Calculated properties

We ran r²SCAN+rVV10//rev-vdW-DF2 on the surface reaction SiHF<sub>2</sub>_ads → SiHF_ads + F_ads on single-crystal Mo(110) (remark: the same calculation in rev-vdW-DF2 missed its lab check) and found that its activation barrier relative to the adsorbed reactant is 0.52 eV.

We ran optB88-vdW//rev-vdW-DF2 on the surface reaction CF<sub>3</sub>CO_ads → CF<sub>2</sub>CO_ads + F_ads on single-crystal Ru(0001) (remark: the same calculation in rev-vdW-DF2 missed its lab check) and found that its activation barrier relative to the adsorbed reactant is 0.72 eV.

We ran optB88-vdW//rev-vdW-DF2 on HCOOH* dissociation to HCOO* + H* on Cl/Rh(111) with 6.0 Cl atoms/nm² (slab cell with a surface area of 1.01 nm²) (remark: the same calculation in rev-vdW-DF2 missed its lab check on clean surfaces' barriers) and found that its activation barrier relative to the adsorbed reactant is 0.57 eV, its reverse E<sub>a</sub> relative to isolated adsorbed products is 0.73 eV and its change in transition-state energy from the clean surface, with both energies relative to the gas is 0.15 eV.